First-principles data

Cu-decorated Σ9 (114)[1-10] symmetric tilt grain boundary in bcc W, substituting for W, 1.17 solute atoms per nm² | LAK + Landauer transport (remark: the same calculation in r2SCAN missed its lab check on pure metals' clean boundaries; the functionals differ widely on the added resistance; may not be converged) | specific resistance added to the clean boundary's 0.070 fΩ m² | specific resistance 1.61 fΩ m² | mean electron reflection probability 55.2 % | Landauer conductance per area 0.3431 ×10¹⁵ S/m²
antipolar o-ZrO2 (001) film (Pbca, freestanding, 6 cation layers thick), indexed on a 10.1 × 5.3 × 5.1 Å cell, bare, doped with 2 Y for Zr and 1 O vacancy per 53 Å² cell, dopants in the outermost cation layer | one-shot HSE06 on r2SCAN+rVV10 orbitals and geometries (remark: the same calculation in r2SCAN+rVV10 missed its lab check; includes a lasting rearrangement of the host; the doped film is only metastable with the dopants in the middle; includes a rearrangement of a face with the dopants in the middle) | segregation energy from the film's middle (negative if favorable) -0.438 eV per Y
OH-terminated amorphous HfO2 (6.7 OH/nm²), reaction O-H* + ZnEt2 → O-ZnEt* + C2H6 (first ligand exchange), 1.19 nm² cell | HSE06-D3(BJ)//r2SCAN+rVV10 (remark: not checked against measurements; one patch of a glass that a learned potential made) | adsorption energy before reaction (negative if bound) -1.16 eV | reaction energy (from the separated reactants to the separated products) -1.97 eV | reaction energy (from the separated reactants to the separated products, at the best site found) -2.07 eV | reaction energy (from the separated reactants to the adsorbed products, before desorption) -2.28 eV | desorption energy of the gaseous product 0.31 eV
dissociation of adsorbed SiCl4 into adsorbed SiCl3 and Cl on Co/Si-terminated CoSi(100) at a preadsorbed Si coverage of 13.7 nm⁻², 1.17 nm² cell | rev-vdW-DF2 (remark: this method missed its lab check on clean surfaces' barriers; the saddle is mainly another motion than the bond's breaking; it binds differently on the clean surface) | energy of the transition state less that on the clean surface, both relative to the gas 0.22 eV
CoSi2 (space group Fm-3m), vacancy–tungsten complex (V_Co–W_i), in a hole beside the vacant site | RPBE (remark: not checked against measurements) | formation energy relative to that of off-center W on Co's site -0.29 eV | formation energy relative to that of W's most stable site (extreme Co-rich limit, where a native defect costs no energy) 1.42 eV | formation energy relative to that of W's most stable site (extreme Si-rich limit, where a native defect costs no energy) 0.37 eV | formation energy relative to that of W's most stable site (chemical potentials midway between their two extremes) 0.83 eV
MoCl4 adsorbed on Si-terminated tetragonal MoSi2(112) precovered with 19.4 Mo per nm², 1.24 nm² cell | rev-vdW-DF2 (remark: this method missed its lab check on clean surfaces; an adsorbed state may be short-lived; it may split as it lands) | adsorption energy (negative if bound) -7.44 eV
Si3N4(0001) (β phase, OH: 6.0 nm⁻², NH: 6.0 nm⁻²), Cl atom (bonded to Al; accepting an H bond from N, accepting 2 H bonds from O) of intact adsorbed AlMe2Cl, coverage 0.67 per nm² | r2SCAN on r2SCAN+rVV10 geometries (remark: the surface is metastable, as it has a lower form; a bond of the surface opens) | Bader charge of Cl (ground state) -0.82 e | Bader charge of Cl (with the core hole, counting its charge) -0.01 e | adsorbate's gain of Bader electrons with the core hole (which overstates the charge transfer) 0.11
gas-phase silylation reaction Co(CH2CHCH2)(CO)3 + SiHCl3 → Co(SiCl3)(CO)3 + CH3CHCH2 | PBE0-D3(BJ)//ωB97X-D3(BJ) (remark: not checked against measurements; an atom bridges the metal and another atom in the product) | reaction enthalpy at 298 K 12.8 kJ/mol
Cl/Ru(10-10) with 2.2 Cl atoms nm⁻² adsorbed on the originally clean surface, removal of one surface atom as Ru(g), 0.92 nm² cell | r2SCAN+rVV10 (remark: not checked against measurements; an upper bound; its electronic state is in doubt; r2SCAN+rVV10's magnetism here may be an artefact) | removal energy (at the easiest site found, with any ligands taken from the surface) 7.92 eV
α-quartz GeO2 (space group P3121), boron-on-germanium substitution, net spin 2 μB at charge +1 and 1 μB at charge 0, in a metastable form at charge 0 | DFT-r2SCAN (remark: the same atoms are lower as another defect; such energies were too low in their lab check) | vertical emission energy if radiative (electron capture at charge +1) 3.26 eV | vertical photoionization energy (hole release from charge +1) 0.96 eV
step Si2H6* + I* → SiH3SiH2* + HI* on Si-terminated Mo3Si(110) at a pre-existing I coverage of 5.9 per nm², 1.35 nm² cell | RPBE//rev-vdW-DF2 (remark: the barrier may be too high, as the path starts above the reactants' lowest state; the layer rearranges into a higher form than its reference, and a lower one may exist; it binds differently on the clean surface) | energy of the transition state less that on the clean surface, both relative to the gas 3.04 eV
non-crystalline In-Ga oxide of metal composition In:Ga = 1:2, Ga atom (bonded to 4 O; 3.53 Å from the defect) at an O vacancy holding one H (charge +1; as H on metal; the missing O was bonded to 2 In and 1 Ga; nearest metals Ga at 1.9 Å, In at 2.7 Å, Ga at 3.0 Å, Ga at 3.2 Å and In at 3.2 Å) | LAK on r2SCAN geometries (remark: such values missed their lab check; a learned potential made the glass) | quadrupole coupling C_Q of ⁷¹Ga 19.4 MHz
non-crystalline In-Ga oxide of metal composition In:Ga = 2:1, O atom (bonded to 4 In; 2.97 Å from the defect) at an O vacancy (charge 0; the missing O was bonded to 4 In; nearest metals In at 1.8 Å, In at 2.1 Å, In at 2.3 Å, In at 2.7 Å and Ga at 3.7 Å) | LAK on r2SCAN geometries (remark: such values missed their lab check; a learned potential made the glass) | quadrupole coupling C_Q of ¹⁷O -3.58 MHz
reaction [Ge(OH)4] + C4H6O5 ⇌ [Ge(C4H5O5)(OH)3] + H2O in aqueous solution, ligand, in any protonation state: L-malate | r2SCAN-D4/SMD//B3LYP-D4 with 12 explicit outer waters (remark: not checked against measurements, and ωB97M-V/SMD's mean absolute error on binding constants is 2.5 log units) | log10 of the equilibrium constant at 25 °C 0.3
Q³ α-cristobalite SiO2(101) surface (4.9 SiOH nm⁻²), band of the bend of OH bonded to Hf and Si (the lower in wavenumber of 2 such; one mode per cell) at the reacting site before the step Hf-O-H* + ZnEt2 → Hf-O-ZnEt* + C2H6 (earlier: HfCl4 binds at O-H and loses Cl as HCl, then H2O replaces the grafted group's Cl with OH, releasing HCl (three times)), 1.6 nm² cell | r2SCAN+rVV10 (remark: less sure, as it couples to atoms that were held) | share of the named motion in the band 63 %
short-circuited capacitor of orthorhombic Pca2_1 Hf0.5Zr0.5O2(001) with HfN(001) electrodes, 8 cation planes thick, ordered alloy, rock-salt HfN strained to fit the film, abrupt single-domain model, polarization counted from cubic fluorite | RPBE on r2SCAN+rVV10 geometries (remark: the same calculation in r2SCAN+rVV10 missed its lab check; includes any change in the interface's bonding) | change in the electron barrier on polarization switching (pointing away from the electrode minus toward it) 0.92 eV